First-principles data

| formula | case | theory | remark | result |
|---|---|---|---|---|
| elementary step NH3* → NH2* + H* on CH2CHCH2-covered Ru(0001) with 2.9 preadsorbed CH2CHCH2 per nm² | A = 1.02 nm² | harmonic transition-state theory on rev-vdW-DF2 | this method missed its lab check on clean surfaces' barriers | log10 of the forward rate constant in s⁻¹ (200 °C) 5.7; log10 of the forward rate constant in s⁻¹ (300 °C) 7.1; log10 of the forward rate constant in s⁻¹ (400 °C) 8.1; log10 of the backward rate constant in s⁻¹ (300 °C, per site at unit coverages) 1.5 |
| the reaction HCOOH* + Cl* → HCOO* + HCl* on Rh(211) precovered with 5.6 Cl per nm² | 1.07 nm² cell | harmonic transition-state theory on rev-vdW-DF2 | this method missed its lab check on clean surfaces' barriers; the saddle has no imaginary mode on a rigid slab | log10 of the forward rate constant in s⁻¹ (200 °C, per site at unit coverages) 6.8; log10 of the forward rate constant in s⁻¹ (300 °C, per site at unit coverages) 7.6; log10 of the forward rate constant in s⁻¹ (400 °C, per site at unit coverages) 8.2; log10 of the backward rate constant in s⁻¹ (300 °C, per site at unit coverages) 10.6 |
| the reaction MoO(C6H6)* → MoO* + C6H6* on Mo(321) | - | harmonic transition-state theory on RPBE//rev-vdW-DF2 | an adsorbate's ring lies on the surface, and has nearly left its metal; no saddle was found on the path | log10 of the forward rate constant in s⁻¹ (200 °C) 9.6; log10 of the forward rate constant in s⁻¹ (300 °C) 10.4; log10 of the forward rate constant in s⁻¹ (400 °C) 11.0 |
| the reaction Ir(CH2CHCH2)(CO)3* → Ir(CH2CHCH2)(CO)2* + CO* on Ir(111) precovered with 7.4 O per nm² | 1.61 nm² cell | harmonic transition-state theory on r2SCAN+rVV10//rev-vdW-DF2 | the same calculation in rev-vdW-DF2 missed its lab check on clean surfaces' barriers; a ligand is bound by another atom than usual; an adsorbed state may be short-lived; may be too fast, as any rise to the separated fragments isn't counted | log10 of the forward rate constant in s⁻¹ (200 °C) 12.2; log10 of the forward rate constant in s⁻¹ (300 °C) 12.3; log10 of the forward rate constant in s⁻¹ (400 °C) 12.4 |